DFT results

1. β-W (100) with a Ni₂Ge (001) overlayer: r2SCAN+rVV10 W_sep 5.06 J/m2, minimum atom–atom distance between film and substrate 2.36 Å, ΔΦ (Ni₂Ge relative to W) -0.354 eV
2. Fd-3m MgCu2(111) on P-421m BaSe3(100): r2SCAN+rVV10 minimum atom–atom distance between film and substrate 2.32 Å, interface dipole Δ -1.10 eV
3. RuO₂ (100) with an Ir (110) overlayer, coincidence cell 2: r2SCAN+rVV10 W_sep 2.87 J/m2, minimum atom–atom distance between film and substrate 1.96 Å, ΔΦ (Ir relative to RuO₂) -0.742 eV
4. SrTiO₃ (100) with a Co₂FeAl (110) overlayer, coincidence cell 3: r2SCAN+rVV10 minimum atom–atom distance between film and substrate 1.91 Å, interface dipole Δ 0.672 eV
5. β-Al1.25Ga0.75O3/β-Ga2O3 on β-Al0.5Ga1.5O3(001): a dielectric-dependent hybrid + spin-orbit coupling (remark: this method failed a lab check: barrier for holes) valence band lineup (β-Al₁.₂₅Ga₀.₇₅O₃ measured from β-Ga₂O₃) -0.205 eV
6. NiSi₃P₄ (102) with a tetragonal HfO₂ (100) overlayer: r2SCAN+rVV10 W_sep 1.55 J/m2, minimum atom–atom distance between film and substrate 1.67 Å, interface dipole Δ -3.33 eV
7. film of MgMoO₄ (010) on monoclinic BiVO₄ (111̄): r2SCAN+rVV10 with HSE06 band edges valence band lineup (MgMoO₄ measured from BiVO₄) -0.858 eV, conduction band lineup (MgMoO₄ measured from BiVO₄) 1.12 eV
8. Ca₂ScO₃ (Immm): r2SCAN meta-GGA ΔH_f -3.1 eV atom⁻¹
9. Im-3m Na(110) on I4/mcm Ta2Ni(110), fit 2: r2SCAN+rVV10 W_sep 1.49 J/m2, minimum atom–atom distance between film and substrate 3.08 Å, ΔΦ (Na relative to Ta₂Ni) -1.13 eV
10. Pbam PbZrO3(001) on I-42d ZnSiAs2(101): r2SCAN+rVV10 with HSE06 band edges valence band lineup (PbZrO₃ measured from ZnSiAs₂) -1.57 eV, conduction band lineup (PbZrO₃ measured from ZnSiAs₂) 0.270 eV
11. P63/mmc AuSn(10-10) on Pm-3m ZrRu(100), fit 3: r2SCAN+rVV10 W_sep 2.93 J/m2, minimum atom–atom distance between film and substrate 2.63 Å, ΔΦ (AuSn relative to ZrRu) 0.321 eV
12. bilayer LiTa2S4: r2SCAN+rVV10 normal stiffness 68.5 GPa/nm, k_s 20.2 GPa/nm, interlayer gap d_gap (nucleus to nucleus) 2.95 Å
13. Mg₄Nb₂O₉ (0001) with a Ti (0001) overlayer: r2SCAN+rVV10 (remark: this method failed a lab check: work of separation) W_sep 2.73 J/m2
14. Ti₃AlN (100) on a CaIn₂P₂ (0001) substrate, coincidence cell 2: r2SCAN+rVV10 with HSE06 band edges (remark: this method failed a lab check: a barrier's change between two metals on one substrate) Schottky barrier height for electrons 1.23 eV, Schottky barrier height for holes -0.0889 eV
15. Ge/Ge0.9375Sn0.0625 on Si0.75Ge0.25(110): HSE06 + spin-orbit coupling conduction band lineup (Ge₀.₉₃₇₅Sn₀.₀₆₂₅ measured from Ge) -0.187 eV, valence band lineup (Ge measured from Ge₀.₉₃₇₅Sn₀.₀₆₂₅) -0.131 eV, calculated band gap E_g of Ge 0.432 eV, calculated band gap E_g of Ge₀.₉₃₇₅Sn₀.₀₆₂₅ 0.114 eV
16. Ag (110) on a BP (110) substrate, coincidence cell 2: r2SCAN+rVV10 with HSE06 band edges (remark: this method failed a lab check: a barrier's change between two metals on one substrate) Schottky barrier height for electrons 1.21 eV, Schottky barrier height for holes 0.742 eV